Calculated properties

We ran PBE0-D3(BJ)//ωB97X-D3(BJ) on the gas-phase dissociative electron attachment e⁻ + c-C4HF7 → C4HF6 (SMILES F[C]1C(F)C(F)(F)C1(F)F) + F⁻ (parent molecule: heptafluorocyclobutane) (remark: not checked against measurements) and found that its thermodynamic threshold energy at 0 K is 1.51 eV.
We ran HSE06-D3(BJ)//r2SCAN+rVV10 with a ωB97M-V cluster correction on the etch step (*O)2Si(OH)2 + H2O(g) → (*O)Si(OH)3 + *OH (H2O breaking the Si-O back bond; once the site has reacted with 1 H2O) on amorphous SiO2 with 4.1 OH per nm² (at the Si that starts bonded to O at 1.61, O at 1.63, O at 1.63 and O at 1.63 Å, whose 1.63 Å bond breaks, 1.45 nm² cell) (remark: r2SCAN+rVV10 missed its lab check on barriers; one patch of a glass that a learned potential made; one site of one small amorphous model; the surface is metastable, as it has a lower form) and found that its activation energy E_a with respect to the adsorbed reactant state is 1.73 eV, its TS energy relative to isolated reactants is 1.01 eV and its reverse barrier is 1.19 eV.
We ran r2SCAN meta-GGA on a Ga atom (bonded to 4 O; to 5 O without the defect; 3.73 Å from the defect) at interstitial H (charge -1; as H on metal; nearest metals Ga at 1.6 Å, Ga at 2.4 Å, Zn at 2.5 Å, Zn at 3.0 Å and In at 3.5 Å) in amorphous oxide with a metal composition of In:Ga:Zn = 2:2:1 (remark: such values missed their lab check; a learned potential made the glass; usually not the lowest form at this charge; includes a lasting rearrangement of the glass; the sign means little, as η is near 1) and found that its C_Q(⁷¹Ga) is -14.2 MHz and its quadrupolar asymmetry parameter η_Q is 0.92.
When an O atom (bonded to 2 In and 2 Zn; 3.75 Å from the defect) at interstitial H (charge -1; as a hydroxyl; nearest metals Zn at 2.4 Å, Zn at 2.5 Å, Zn at 2.5 Å, Ga at 2.7 Å and In at 2.8 Å) in amorphous oxide with a metal composition of In:Ga:Zn = 5:1:6 is calculated with r2SCAN meta-GGA (remark: such values missed their lab check; a learned potential made the glass; it may ionize in a larger cell; metals trap two of the electrons, and in HSE06 such forms are almost never as stable as charge +1; includes a lasting rearrangement of the glass), the C_Q(¹⁷O) is 1.49 MHz and the quadrupolar asymmetry parameter η_Q is 0.55.
We ran rev-vdW-DF2 on Cu in place of one Mo atom 2.3 Å below the stepped Mo(321) surface (remark: this method missed its lab check on pure metals) and found that its ΔE_sub (Cu from Cu(s), Mo to Mo(s)) is 1.21 eV and its E_segr from a like site at 4.0 Å depth to this site (negative if exothermic) is 0.13 eV.
We ran rev-vdW-DF2//r2SCAN+rVV10 on H2O adsorbed on a full inhibitor layer of acetylacetone (enol) (bound by Hacac + OH* → C5H7O2* + H2O; 4.1 per nm²) on a-MoO3 with 4.1 OH/nm² (Mo native oxide model) (1.46 nm² periodic slab model) (remark: r2SCAN+rVV10 missed its lab check on layers' densities and losses; includes a rearrangement of the surface; one patch of a glass that a learned potential made; the inhibitor has turned some surface atoms into loose molecules, and may etch) and found that its adsorption energy for molecular (undissociated) adsorption, negative if favourable is -0.89 eV.
We ran r2SCAN meta-GGA on a-Al2O3/a-InGaZnO4 interface with a nearby oxygen vacancy (a-Al2O3 side, 1.4 Å from interface 2, site with 3 Al nearest neighbors) (remark: one site in one model; a nearby site is lower; a lower state of another sort isn't counted; not converged with the cell's size; a lower structure may be missing; the same calculation in HSE06 missed its lab check) and found that its effective correlation energy U (negative for negative-U behavior), charge state +1 is -1.80 eV.
We ran DFT (PBEsol) on rutile TiO2 with 3 Sn for Ti in 8 formula units (one quasi-random cell, stress-free, space group C2, the ideal rutile cell's axes a ≤ b) (remark: not checked against measurements; functionals give different space groups; the cell is polar, so this may be a frozen ferroelectric's response; undoped rutile TiO2 comes out much too soft; includes local shifts around the defects) and found that its point-charge polarization with formal ionic charges is 10.6 μC cm⁻².
When a Ga atom (bonded to 5 O at 1.89 to 2.03 Å) in amorphous oxide with a metal composition of In:Ga:Zn = 1:2:1 (quenched sample no. 2, free of defects) is calculated with r2SCAN with semicore states (remark: such values missed their lab check; a learned potential made the glass), the C_Q(⁷¹Ga) is -20.5 MHz.
We ran transition-state theory on r2SCAN+rVV10 on the etch step (*O)2(*SiF)SiF + HF(g) → (*O)(*SiF)SiF2 + *OH (HF breaking the Si-O back bond; O inserted in two of its back bonds) on F-terminated Si(100)-(2×1) (one F per dimer atom) (lateral cell size: 1.18 nm²) (remark: this method missed its lab check on barriers) and found that its common logarithm of the rate in s⁻¹ per empty site for crossing the barrier from the gas at 1 Torr and 25 °C is -4.8, its common logarithm of the rate in s⁻¹ per empty site for crossing the barrier from the gas at 1 Torr and 250 °C is -1.7, its common logarithm of the rate in s⁻¹ per empty site for crossing the barrier from the gas at 1 Torr and 600 °C is 0.0, its log10 of the forward rate constant (s⁻¹) at 25 °C, starting from the adsorbed reactant is -0.8, its log10 of the forward rate constant (s⁻¹) at 250 °C, starting from the adsorbed reactant is 4.7 and its log10 of the forward rate constant (s⁻¹) at 600 °C, starting from the adsorbed reactant is 7.6.
We ran B2GP-PLYP-D3(BJ)//ωB97X-D3(BJ) on H atom loss from gaseous HfH2Cl2 to form HfHCl2 (remark: not checked against measurements) and found that its energy required to break the bond at T = 0 K is 3.23 eV.
When an In atom (neighbours O at 2.05, 2.09, 2.12, 2.18 and 2.19 Å; nearest metal In at 3.08 Å; 2.38 Å from the defect) at an O vacancy (charge +2; the missing O was bonded to 2 In, 1 Ga and 1 Zn; nearest metals In at 2.4 Å, In at 2.5 Å, Zn at 2.5 Å, Ga at 2.9 Å and Ga at 3.4 Å) in amorphous InGaZnO4 (cooled at 3 K/ps) is calculated with HSE06 on r2SCAN geometries (remark: such values missed their lab check, which had only other elements; a learned potential made the glass), the ¹¹⁵In quadrupolar coupling constant C_Q is 374 MHz and the quadrupolar asymmetry parameter η_Q is 0.69.
We ran harmonic transition-state theory on rev-vdW-DF2 on CH3CCH3* → CH3CCH2* + H* on the Al-terminated Al3Ti(110) surface (remark: this method missed its lab check on barriers) and found that its log10(k_f/s⁻¹) at 200 °C is 1.5, its log10(k_f/s⁻¹) at 300 °C is 3.5, its log10(k_f/s⁻¹) at 400 °C is 4.9 and its log10 of the backward rate constant in site⁻¹ s⁻¹ at 300 °C and unit coverages is 5.2.
We ran rev-vdW-DF2 on CCHCCHCHCC adsorbed on the Ru (0001) facet and found that its shortest interfacial C–Ru bond, adsorbate C to surface Ru is 1.99 Å and its longest C-C bond length in the adsorbate is 1.46 Å.
We ran r2SCAN+rVV10 on arsenic incorporated on the sulfur sublattice in wurtzite cadmium(II) sulfide (space group P6_3mc) (remark: this charge state isn't settled) and found that its minimum As–Cd interatomic distance in charge state +1 is 2.61 Å and its As off-site displacement, q = +1 is 0.03 Å.
When iridium thermal ALD on Ir(211) with [Ir(η⁵-C5H4Me)(η⁴-1,3-C6H8)] as the metal source and CH3OH as the counter-reactant (doses: 10 Pa for 2 s then 100 Pa for 10 s, with 5 s purges, chd: 1,3-cyclohexadiene) is calculated with a mean-field microkinetic model on RPBE//rev-vdW-DF2 (worse than guessing on published processes) (remark: this model missed its lab check; every site acts as a step edge in the model; the precursor already loosens a ligand as it lands; the model has no sink for the precursor's carbon, so any that stays limits growth; no growth of Ir, with solid C favoured; that may be false, as this functional puts deposition too far uphill; not yet steady), the net Ir GPC at 100 °C is 0.011 atoms/nm².